First-principles data

## InGaZnO4 in a low-density amorphous state at 5.24 g/cm³, O atom (bonded to 2 In and 1 Ga at 1.82 to 2.15 Å), non-defective cell, melt-quench realization 4
HSE06 on r²SCAN geometries results
remark: such values missed their lab check; a learned potential made the glass
¹⁷O quadrupole coupling C_Q (eQV_zz/h): 5.45 MHz